{"compound": "In2Al2N3P", "space_group": "Pm", "system": "As substituting for N (site 1 of 3), 1 in 12", "method": "hybrid DFT (HSE06)", "density of states within about 0.4 eV of the Fermi level [states/eV per atom]": 0.019}
{"compound": "AgCuZnGeTe4", "space_group": "I-4", "system": "Cd substituting for Ag, 20% Cd", "method": "DFT (r2SCAN)", "density of states within about 0.4 eV of the Fermi level [states/eV per atom]": 0.179}
{"compound": "Zn5AuNi6", "space_group": "#10", "method": "BEEF-vdW", "density of states within about 0.4 eV of the Fermi level [states/eV per atom]": 0.435}
{"compound": "Ga3PdSc4", "space_group": "#123", "system": "Vac_Sc^0 defect (14-fold site), 32-atom supercell", "method": "DFT (PBEsol)", "density of states within about 0.4 eV of the Fermi level [states/eV per atom]": 0.577}
{"compound": "NaBaTa2O6", "space_group": "Cmmm", "method": "hybrid DFT (HSE06)", "density of states within about 0.4 eV of the Fermi level [states/eV per atom]": 0.152}
{"compound": "CrTi3C4", "space_group": "#166", "system": "Vac_Ti^0 defect (site 2 of 2), 32-atom supercell", "method": "hybrid DFT (HSE06)", "density of states within about 0.4 eV of the Fermi level [states/eV per atom]": 0.220, "spin polarisation near the Fermi level [%]": 18.74, "net spin moment of the cell [μB]": 5.772, "largest spin moment on one atom [μB]": 2.127}
{"compound": "Cr2MoZrC2", "space_group": "#99", "method": "OFR2", "density of states within about 0.4 eV of the Fermi level [states/eV per atom]": 0.621}
{"compound": "AlVTi5C3", "space_group": "#160", "system": "neutral interstitial vanadium, 40-atom supercell", "method": "DFT (PBEsol)", "remark": "doubtful: the cells may differ in a second way, such as a distortion that only some of them made, so their differences needn't come from the stated change", "density of states within about 0.4 eV of the Fermi level [states/eV per atom]": 0.617, "spin polarisation near the Fermi level [%]": -1.02, "net spin moment of the cell [μB]": 1.564}
{"compound": "Co7LiMn4Si4", "space_group": "#227", "system": "far configuration", "method": "HSEsol", "density of states within about 0.4 eV of the Fermi level [states/eV per atom]": 0.241, "spin polarisation near the Fermi level [%]": 22.92, "net spin moment of the cell [μB]": 41.83, "largest spin moment on one atom [μB]": 3.601}
{"compound": "In2Au3Ag3", "space_group": "#5", "method": "TM", "remark": "doubtful", "density of states within about 0.4 eV of the Fermi level [states/eV per atom]": 0.319}
{"compound": "VGe2", "space_group": "#180", "method": "LDA (VWN)", "density of states within about 0.4 eV of the Fermi level [states/eV per atom]": 0.533}
{"compound": "AlAgAu14", "space_group": "#123", "method": "v2-sregTM", "density of states within about 0.4 eV of the Fermi level [states/eV per atom]": 0.298}
{"compound": "NbPd14Au", "space_group": "P4/mmm", "method": "r2SCAN+SOC", "density of states within about 0.4 eV of the Fermi level [states/eV per atom]": 1.018}
{"compound": "A15 AlMo3", "space_group": "#223", "method": "r2SCAN+SOC", "density of states within about 0.4 eV of the Fermi level [states/eV per atom]": 0.427}
{"compound": "Zr3ScO", "space_group": "#221", "method": "DFT (PBEsol)", "density of states within about 0.4 eV of the Fermi level [states/eV per atom]": 0.948}
{"compound": "Ru2Ca2O7", "space_group": "#227", "method": "TM", "density of states within about 0.4 eV of the Fermi level [states/eV per atom]": 0.674}
{"compound": "ZnPd9Nb2", "space_group": "#123", "system": "Vac_Pd^0 defect (site 2 of 4), 24-atom supercell", "method": "hybrid DFT (HSE06)", "remark": "doubtful: the average over energy may be far from the value at the Fermi level itself, and can even change the other way", "density of states within about 0.4 eV of the Fermi level [states/eV per atom]": 0.376}
{"compound": "Sn6GaBa2", "space_group": "#225", "system": "Ge_Ga defect, substituted fraction x = 1/4", "method": "r2SCAN+SOC", "density of states within about 0.4 eV of the Fermi level [states/eV per atom]": 0.466}
{"compound": "CoLaGeN", "space_group": "#129", "method": "DFT (r2SCAN)", "density of states within about 0.4 eV of the Fermi level [states/eV per atom]": 0.434}
{"compound": "ZnTi3N", "space_group": "#221", "system": "B_i^0 defect, 35-atom supercell", "method": "DFT (LDA)", "density of states within about 0.4 eV of the Fermi level [states/eV per atom]": 0.679}
{"compound": "ZrV7C4S4", "space_group": "C2/m", "system": "close pair", "method": "DFT (LDA)", "density of states within about 0.4 eV of the Fermi level [states/eV per atom]": 0.694}
{"compound": "TmAl2", "space_group": "Fd-3m", "system": "neutral Tm vacancy, 24-atom cell", "method": "DFT (PBEsol)", "density of states within about 0.4 eV of the Fermi level [states/eV per atom]": 2.542, "spin polarisation near the Fermi level [%]": -78.64, "net spin moment of the cell [μB]": 9.48, "largest spin moment on one atom [μB]": 1.350}
{"compound": "TiCu2Al", "space_group": "Fm-3m", "system": "Si substituting for Al, 1 in 8", "method": "DFT (r2SCAN)", "density of states within about 0.4 eV of the Fermi level [states/eV per atom]": 0.434}
{"compound": "Fe3ZrGe2", "space_group": "#194", "system": "Ni_Fe defect (14-fold site), substituted fraction x = 1/18", "method": "DFT (r2SCAN)", "density of states within about 0.4 eV of the Fermi level [states/eV per atom]": 0.690, "spin polarisation near the Fermi level [%]": -17.82, "net spin moment of the cell [μB]": 36.66, "largest spin moment on one atom [μB]": 2.837}